Simulation summary

Within r²SCAN, the (11-23) surface of Re$_{3}$C in R-3c is found to have a work function of 4.90 eV. The (110) surface of Ag$_{2}$Au in Immm was studied in r²SCAN, where its work function equals 4.63 eV. The (331) surface of Fe2TaGa in Fm-3m was studied in r²SCAN, where its work function equals 4.23 eV. The (100) surface of CaInSe$_{2}$ in Fd-3m was studied in r2SCAN+rVV10, where its work function equals 3.97 eV. Within r²SCAN, the (110) surface of Li$_{2}$SrO in P4/nmm is found to have a work function of 2.35 eV. Within r²SCAN, the (130) surface of SrRu2Rh2B4 in P-4 is found to have a work function of 4.11 eV. Within r²SCAN, the (104) surface of Os5Al3 in P4/mmm is found to have a work function of 4.99 eV. The (012) surface of YCoC in Pmmm was studied in r²SCAN, where its work function equals 3.17 eV. The (221) surface of TiZn$_{2}$Sn in P4/mmm was studied in r²SCAN, where its work function equals 4.20 eV. The (100) surface of PrRu4B4 in P42/n was studied in r²SCAN, where its work function equals 3.35 eV. Within r2SCAN+rVV10, the (10-17) surface of In$_{3}$Te in R-3m is found to have a work function of 4.04 eV. The (11-20) surface of ZrTi$_{2}$ in P6/mmm was studied in r²SCAN, where its work function equals 4.14 eV.